YGa$_2$AlN$_4$ (space group Pm), +1.6% uniaxial deformation along [100] by PBEsol -> average volume per atom 12.6 Å³ per atom
Sc$_2$CdS$_4$ thiospinel by optB88-vdW -> average volume per atom 22.5 Å³ per atom
CrFe$_4$ (space group C2/m), +3.6% uniaxial deformation along [001] by MACE-MPA-0 (machine-learned potential) -> E(ε) − E(0) 13.01 meV per atom, σ (uniaxial, tension positive) 9.588 GPa
AsAlNSb (space group R3m) by RPBE+D3 -> DOS near E$_F$ (about ±0.2 eV) 0.057 states/eV per atom
molybdenum disulphide, 2D sheet by PBEsol -> theoretical lowest direct bandgap 1.806 eV
Ga2AlAs3 (space group P3m1), +2.4% biaxial strain in the (0001) plane, other dimensions held by PBE (remark: doubtful: the gap is so narrow that the bands may be crossed or inverted) -> theoretical band gap E$_g$ 0.11 eV
GaAl2N3 (space group P3m1), -1% biaxial strain in the (11-20) plane by PBEsol -> average volume per atom 10.6 Å³ per atom
rutile (titania), (001) in-plane biaxial strain of +1.5% by Buckingham (force field) (remark: without LO-TO splitting) -> highest-frequency Γ mode without LO–TO splitting 827 cm⁻¹; vs experimental value: unstrained TiO2 (rutile, P42/mnm): highest zone-centre phonon 826 cm⁻¹ (B2g, highest Raman-active mode)
Hf3RuN4 (space group R-3m) by PET-OMat-S (machine-learned potential) -> G$_H$ 151.6 GPa, polycrystalline Young's modulus (Hill) 382.2 GPa, C11 470.5 GPa, C12 164.5 GPa, C13 175.7 GPa, C33 421.6 GPa
Hf$_3$Nb$_2$O$_{10}$ (space group I4/mmm) by PET-MAD-S 1.6 (machine-learned potential) -> average volume per atom 10.6 Å³ per atom
In$_2$AlPAs$_2$ (space group I$\bar{4}$m2) by LDA -> effective mass of electrons 0.05 m₀
Sr$_2$FeOsO$_6$ (space group P4/mmm), P4/mmm ordering, 33% unlike pairs by LDA (remark: doubtful) -> magnetization M 0.43 μB per atom
AuNiPdSn (space group P3m1), (11$\bar{2}$0) in-plane biaxial strain of +1.2% by PBEsol -> out-of-plane strain normal to (11$\bar{2}$0) -2.090 %
manganese metavanadate (space group C2/m), at 16 gigapascals by HSE06 -> magnetization M 0.56 μB per atom
MoCo$_2$Al (space group P4/mmm), constrained to the TiCo$_2$Al lattice by PW91 -> DOS near E$_F$ (about ±0.2 eV) 0.865 states/eV per atom, average Fermi velocity 2.260 10⁵ m/s, degree of spin polarisation around E$_F$ 50.44 %, maximum spin magnetic moment on a single atom 1.104 μ_B
Fe3Ni2 (space group P4/mmm) by vdW-DF-cx -> average volume per atom 10.8 Å³ per atom